Simulation summary

r2SCAN+rVV10 predicts that an unsupported ($\bar{1}$11) nanosheet comprising 5 cationic layers of m-ZrO$_{2}$ (P21/c) (added O coverage of 4 per 44 Å² on each face, bound as peroxide) (remark: not checked against measurements) has a cation layer 1–2 spacing (surface layer = 1, avg. of both sides) of 3.179 Å and a cation layer 2–3 spacing (surface layer = 1, avg. of both sides) of 3.154 Å. r2SCAN+rVV10 predicts that an unsupported ($\bar{1}$11) nanosheet comprising 6 cationic layers of m-HfO$_{2}$ (P21/c) (adsorbate-free) (remark: not checked against measurements) has a cation layer 1–2 spacing (surface layer = 1, avg. of both sides) of 3.149 Å, a cation layer 2–3 spacing (surface layer = 1, avg. of both sides) of 3.137 Å and a cation layer 3–4 spacing (surface layer = 1, avg. of both sides) of 3.137 Å. r2SCAN+rVV10 gives an unsupported (001) nanosheet comprising 6 cationic layers of m-Hf$_{0.5}$Zr$_{0.5}$O$_{2}$ (P21/c) (alternating Hf and Zr planes, 2 NH$_{3}$ adsorbed per 27 Å² cell on each surface) (remark: not checked against measurements; sensitive to the arrangement of H) an interlayer spacing between cation layers 1 and 2 (numbered from the surface with the higher vacuum level) of 2.617 Å, an interlayer spacing between cation layers 2 and 3 (numbered from the surface with the higher vacuum level) of 2.600 Å, an interlayer spacing between cation layers 3 and 4 (numbered from the surface with the higher vacuum level) of 2.604 Å, an interlayer spacing between cation layers 4 and 5 (numbered from the surface with the higher vacuum level) of 2.600 Å and an interlayer spacing between cation layers 5 and 6 (numbered from the surface with the higher vacuum level) of 2.615 Å.